{"formula": "the gas-phase dissociative electron attachment e⁻ + TaF3(OH) → TaF2(OH) + F⁻", "xc": "ωB97M-V//ωB97X-D3(BJ)", "remark": "not checked against measurements", "thermochemical threshold energy at 0 K [eV]": 2.33}
{"formula": "the reaction MoI4(g) + 1/2 Si2H6(g) → Mo(s) + SiI4(g) + 3/2 H2(g)", "xc": "RPBE//rev-vdW-DF2", "remark": "this method missed its lab check, putting depositions too far uphill", "electronic reaction energy [eV]": -1.25, "reaction free energy with each gas at 1 bar (200 °C) [eV]": -1.61, "reaction free energy with each gas at 1 bar (300 °C) [eV]": -1.67, "reaction free energy with each gas at 1 bar (400 °C) [eV]": -1.73}
{"formula": "pristine W(110)", "case": "reaction MoO2Cl2 → MoO2Cl* + Cl* at a full inhibitor layer of acetylacetone (enol) (bound by Hacac → C5H7O2* + ½ H2; 2.7 per nm²), 1.48 nm² surface unit cell", "xc": "optB88-vdW//r2SCAN+rVV10", "remark": "not checked against measurements; the top may be a constrained point on the way into the layer", "transition-state energy (relative to the separated reactants) [eV]": 0.18}
{"formula": "bond scission of adsorbed CH3C(O)CHCCH2 that gives CH3C(CH)O* and CH2C* on the Si-terminated (111) surface of NiSi2", "xc": "optB88-vdW//rev-vdW-DF2", "remark": "not checked against measurements", "reaction energy (each species adsorbed separately) [eV]": 0.57}
{"formula": "elementary step RhH(PF3)3* + * → Rh(PF3)3* + H* on Rh(111)", "xc": "rev-vdW-DF2", "Rh-H distance in the transition state (breaking bond) [Å]": 2.13, "magnitude of the transition state's imaginary frequency (rigid slab) [cm-1]": 221, "net Bader charge on the adsorbate in the transition state [e]": -0.19, "zero-point correction to the forward barrier [eV]": -0.02}
{"formula": "bare germanium (001) wafer surface, 2×1 reconstructed", "case": "reaction Sb (adatom) + Ge (top layer) → Sb (top layer) + Ge (adatom) (an adatom's exchange into the top layer), surface cell area 2.56 nm²", "xc": "r2SCAN+rVV10", "remark": "not checked against measurements", "activation barrier [eV]": 0.84, "reverse barrier [eV]": 1.11}
{"formula": "freestanding ZrO2 membrane with (-111) faces and 6 cation layers, derived from the monoclinic P21/c polymorph", "case": "bare slab, 2 Al_Zr + 1 V_O per 44 Å² cell, Al in the topmost cation layer", "xc": "r2SCAN+rVV10", "remark": "not checked against measurements", "mean effective coordination number of Al": 4.35, "mean bond length of Al [Å]": 1.831, "mean Bader charge of Al [e]": 2.49, "shortest distance from Al to Al [Å]": 3.25, "shortest distance from Al to O vacancy [Å]": 2.34, "mean change in the bond vectors far from the dopants [Å]": 0.01}
{"formula": "asymmetric 52.2° Σ75 CSL boundary (3 -4 0)/(2 -11 10) decorated with nitrogen in NiAl (structure type CsCl)", "case": "lowest-energy configuration found, 3.25 solute atoms/nm²", "xc": "r2SCAN + Landauer transport", "remark": "this method missed its lab check on pure metals' clean boundaries; includes any change in the boundary's own structure; may depend on the cell's size; may not be converged", "specific resistance added to the clean boundary's [fΩ m²]": 0.281}
{"formula": "aqueous [TeO(HO2)(OH)4]⁻", "case": "octahedral, singlet, ligand bound by 1 O, protonated at O; ligand, in any protonation state: peroxide", "xc": "ωB97M-V/SMD//B3LYP-D4 with no outer waters", "intrinsic atomic orbital charge on Te [e]": 2.76, "intrinsic atomic orbital charge on the HO2 ligand [e]": -0.54, "mean intrinsic atomic orbital charge per hydroxide ligand [e]": -0.52, "intrinsic atomic orbital charge on the oxo ligand [e]": -1.15, "intrinsic atomic orbital charge on the most positive H [e]": 0.423}
{"formula": "splitting of a free HfCl(OH)3 molecule into neutral Hf(OH)3 and Cl fragments", "xc": "r2SCAN-D4//ωB97X-D3(BJ)", "remark": "not checked against measurements", "bond dissociation energy at 0 K [eV]": 5.36}
{"formula": "extra Li atom in porous organosilicate glass (SiCOH) with two methyl groups to three Si", "case": "total charge +1, sample mean over the set of cells", "xc": "RPA on r2SCAN's orbitals", "remark": "not checked against measurements; the glass is a bond-switching model; from 1 of 3 cells", "change from r2SCAN in the barrier to migrate 10 Å from its lowest site [eV]": 0.02}
{"formula": "a shorted capacitor of tetragonal (P4mm) PbTiO3 (001) between SrO-ended SrRuO3(001) electrodes", "case": "17 cation planes thick, ending in TiO2, cubic perovskite SrRuO3 strained to fit the film, abrupt single-domain model, with Zr in place of all the outermost cations at its top interface, polarized away from the top interface", "xc": "r2SCAN+rVV10", "remark": "not checked against measurements; carriers spilled into the film in r2SCAN+rVV10, so barriers and fields reflect a pinned band edge, not the interface", "out-of-plane zero-field polarization of the structure in the film's middle [μC/cm²]": 67.9}